First-principles data

| compound | symmetry | functional | remark | result |
|---|---|---|---|---|
| AuBe5-type ZrNi5 | - | PBEsol | the magnetic order is undecided | magnetic polarization J 0.06 T; magnitude of the spin polarisation P at the Fermi energy 19 %; min(E_non-FM) − EFM 2 meV per magnetic atom |
| Cr2 Fe1 Se4 | C2/m | r²SCAN | the magnetic order is undecided | magnetic polarization J 0.00 T; min(E_non-FM) − EFM -16 meV per magnetic atom |
| Cs1 F6 Ni2 | Fd-3m | r²SCAN+U | - | magnetic polarization J 0.27 T; magnitude of the spin polarisation P at the Fermi energy 100 %; min(E_non-FM) − EFM 28 meV per magnetic atom |
| GdAlWO6 | Pc | r²SCAN+U | the magnetic order is undecided | magnetic polarization J 0.78 T; min(E_non-FM) − EFM 0.0 meV per magnetic atom |
| Ni3 O6 Te1 | P1 | r²SCAN+U | the magnetic order is undecided | magnetic polarization J 0.00 T |
| As1 Cr1 O4 | Cmmm | r²SCAN+U | - | magnetic polarization J 0.00 T; min(E_non-FM) − EFM -44 meV per magnetic atom |
| MnFe2B3 | P21/c | r²SCAN | - | magnetic polarization J 1.46 T; magnitude of the spin polarisation P at the Fermi energy 11 %; min(E_non-FM) − EFM 75 meV per magnetic atom |
| Ge2 Mn2 Y1 | I4/mmm | r²SCAN | - | magnetic polarization J 0.00 T; magnitude of the spin polarisation P at the Fermi energy 0.0 %; min(E_non-FM) − EFM -54 meV per magnetic atom |
| Co1 O1 | C2221 | r²SCAN+U | - | magnetic polarization J 0.00 T; min(E_non-FM) − EFM -56 meV per magnetic atom |
| VF3 | Fd-3m | r²SCAN | - | magnetic polarization J 0.34 T; min(E_non-FM) − EFM 19 meV per magnetic atom |
| K2 Nb1 O6 Ru1 | Fm-3m | r²SCAN | - | magnetic polarization J 0.00 T; min(E_non-FM) − EFM -163.4 meV per magnetic atom |
| EuPtSn | Pnma | r²SCAN | - | magnetic polarization J 0.00 T; magnitude of the spin polarisation P at the Fermi energy 0.0 %; min(E_non-FM) − EFM -7 meV per magnetic atom |